Calculated properties

Q: What does r2SCAN meta-GGA give for Pt migration by the interstitial mechanism in cubic BAs (space group F-43m) (path: the lowest for long-range travel, charge 0) (remark: not checked against measurements)?
A: The lowest principal value of the saddle's elastic dipole less the ground state's orientation average (positive if it expands the crystal) is -7.3 eV, the middle principal value of the saddle's elastic dipole less the ground state's orientation average (positive if it expands the crystal) is 10.4 eV and the highest principal value of the saddle's elastic dipole less the ground state's orientation average (positive if it expands the crystal) is 13.5 eV.

Task: estimate the DFT (PBEsol) result for diffusion of the Ni_Ta-V_Ta complex in theta-TaN (path: the lowest for long-range travel within one plane) (remark: a rival form or path lies close; not checked against measurements).
Answer: lowest principal value of the saddle's elastic dipole less the ground state's orientation average (positive if it expands the crystal) -9.2 eV, middle principal value of the saddle's elastic dipole less the ground state's orientation average (positive if it expands the crystal) 0.6 eV and highest principal value of the saddle's elastic dipole less the ground state's orientation average (positive if it expands the crystal) 15.2 eV

Q: What does DFT (PBEsol) give for interstitial Br diffusion in rhombohedral AlLaO3 (path: the lowest for long-range travel, charge -1) (remark: rough, as the host's stress is far from linear; a rival form or path lies close; an unconfirmed saddle; not checked against measurements)?
A: The lowest principal value of the saddle's elastic dipole less the ground state's orientation average (positive if it expands the crystal) is -4.0 eV, the middle principal value of the saddle's elastic dipole less the ground state's orientation average (positive if it expands the crystal) is 1.5 eV and the highest principal value of the saddle's elastic dipole less the ground state's orientation average (positive if it expands the crystal) is 5.3 eV.

Q: What does r2SCAN meta-GGA give for interstitial Pt diffusion in rutile SnO2 (space group P42/mnm) (path: the lowest for long-range travel along one line, charge +2) (remark: not checked against measurements)?
A: The lowest principal value of the saddle's elastic dipole less the ground state's orientation average (positive if it expands the crystal) is -2.7 eV, the middle principal value of the saddle's elastic dipole less the ground state's orientation average (positive if it expands the crystal) is 0.1 eV and the highest principal value of the saddle's elastic dipole less the ground state's orientation average (positive if it expands the crystal) is 0.1 eV.

Q: What does DFT (PBEsol) give for interstitial Ge diffusion in cubic CaF2 (path: the lowest for long-range travel, charge +2) (remark: depends on the cell's size; not checked against measurements)?
A: The lowest principal value of the saddle's elastic dipole less the ground state's orientation average (positive if it expands the crystal) is 2.2 eV, the middle principal value of the saddle's elastic dipole less the ground state's orientation average (positive if it expands the crystal) is 11.5 eV and the highest principal value of the saddle's elastic dipole less the ground state's orientation average (positive if it expands the crystal) is 13.8 eV.

Task: estimate the r2SCAN meta-GGA result for interstitial Hf diffusion in zinc-blende InP (space group F-43m) (path: the lowest for long-range travel, charge +4) (remark: this method missed its lab check).
Answer: lowest principal value of the saddle's elastic dipole less the ground state's orientation average (positive if it expands the crystal) -3.6 eV, middle principal value of the saddle's elastic dipole less the ground state's orientation average (positive if it expands the crystal) 3.3 eV and highest principal value of the saddle's elastic dipole less the ground state's orientation average (positive if it expands the crystal) 3.3 eV

Task: estimate the RPBE result for diffusion of the In_Zr-V_Zr complex in cubic ZrN (path: the lowest for long-range travel) (remark: a rival form or path lies close; not checked against measurements).
Answer: lowest principal value of the saddle's elastic dipole less the ground state's orientation average (positive if it expands the crystal) 5.5 eV, middle principal value of the saddle's elastic dipole less the ground state's orientation average (positive if it expands the crystal) 9.6 eV and highest principal value of the saddle's elastic dipole less the ground state's orientation average (positive if it expands the crystal) 24.5 eV

Q: What does DFT (PBEsol) give for interstitial Pd diffusion in zircon-type ZrSiO4 (path: the lowest for long-range travel along one line, charge 0) (remark: a rival form or path lies close; not checked against measurements)?
A: The lowest principal value of the saddle's elastic dipole less the ground state's orientation average (positive if it expands the crystal) is -2.8 eV, the middle principal value of the saddle's elastic dipole less the ground state's orientation average (positive if it expands the crystal) is -1.2 eV and the highest principal value of the saddle's elastic dipole less the ground state's orientation average (positive if it expands the crystal) is 2.4 eV.

Task: estimate the r2SCAN meta-GGA result for diffusion of the Be_Al-V_Al complex in theta-Al2O3 (space group C2/m) (path: the lowest for long-range travel along one line, charge -4) (remark: the pair may not be bound; a rival form or path lies close; not checked against measurements).
Answer: lowest principal value of the saddle's elastic dipole less the ground state's orientation average (positive if it expands the crystal) -3.9 eV, middle principal value of the saddle's elastic dipole less the ground state's orientation average (positive if it expands the crystal) -0.1 eV and highest principal value of the saddle's elastic dipole less the ground state's orientation average (positive if it expands the crystal) 24.8 eV

Q: What does DFT (PBEsol) give for C migration by the interstitial mechanism in HfSiO4 (space group I41/amd) (path: the lowest for long-range travel along one line, charge +4) (remark: a rival form or path lies close; not checked against measurements)?
A: The lowest principal value of the saddle's elastic dipole less the ground state's orientation average (positive if it expands the crystal) is -11.5 eV, the middle principal value of the saddle's elastic dipole less the ground state's orientation average (positive if it expands the crystal) is 4.7 eV and the highest principal value of the saddle's elastic dipole less the ground state's orientation average (positive if it expands the crystal) is 9.1 eV.

Task: estimate the DFT (PBEsol) result for interstitial Mn diffusion in cubic BN (path: the lowest for long-range travel, charge +2) (remark: a change of spin could lower the barrier; a rival form or path lies close; not checked against measurements).
Answer: lowest principal value of the saddle's elastic dipole less the ground state's orientation average (positive if it expands the crystal) -17.2 eV, middle principal value of the saddle's elastic dipole less the ground state's orientation average (positive if it expands the crystal) 9.1 eV and highest principal value of the saddle's elastic dipole less the ground state's orientation average (positive if it expands the crystal) 17.6 eV

Task: estimate the DFT (PBEsol) result for diffusion of the Ca_Mg-V_Mg complex in magnesium oxide MgO (space group Fm-3m) (path: the lowest for long-range travel, charge -2) (remark: not checked against measurements).
Answer: lowest principal value of the saddle's elastic dipole less the ground state's orientation average (positive if it expands the crystal) -6.1 eV, middle principal value of the saddle's elastic dipole less the ground state's orientation average (positive if it expands the crystal) -3.5 eV and highest principal value of the saddle's elastic dipole less the ground state's orientation average (positive if it expands the crystal) 18.9 eV